LaY3As4 (Pm-3m, cubic) by GGA-PBEsol → bulk modulus 79 GPa
WRe (Pm-3m, cubic) by revPBE → density of states within about 0.2 eV of the Fermi level 0.894 states/eV per atom
m-zirconium oxide, at 12 GPa by TASK (remark: doubtful) → hole mass (harmonic mean over directions) 1.496 m_e
cubic disodium sulfide, biaxially strained by -2% in the (001) plane by GGA-PBEsol → bulk modulus 33 GPa; vs experiment: unstrained Na2S (antifluorite, Fm-3m): bulk modulus = 49.4 GPa